Simulation summary

Task: estimate the G0W0@ωB97X-D3(BJ)//ωB97X-D3(BJ) result for gaseous SiCl2(NiPr2) (name: dichloro(diisopropylamido)silicon) (remark: not checked against measurements).
Answer: electron binding energy of occupied level 25, numbered downward from the highest with degenerate levels taken together 23.7 eV, electron binding energy of occupied level 26, numbered downward from the highest with degenerate levels taken together 24.9 eV, electron binding energy of occupied level 27, numbered downward from the highest with degenerate levels taken together 25.1 eV, electron binding energy of occupied level 28, numbered downward from the highest with degenerate levels taken together 25.4 eV and electron binding energy of occupied level 29, numbered downward from the highest with degenerate levels taken together 28.2 eV

Q: What does HSE06-D3//r²SCAN+rVV10 give for acetic acid on the clean GaSb(110) surface (coverage 0.63 × 10¹⁴ cm⁻², molecular state) (remark: the same calculation in r2SCAN+rVV10 missed its lab check)?
A: The ΔE_ads (negative means binding) is -0.99 eV.